Calculated properties

hybrid DFT (HSE06) predicts that N on Si's site near the interface of nitrided SiO2 on Si(001) (7.6 Å into the Si from interface 1) (remark: one site in one model; this method missed its lab check) has a +1/0 CTL with respect to the VBM of Si of 0.38 eV and a 0/-1 CTL with respect to the VBM of Si of 0.90 eV.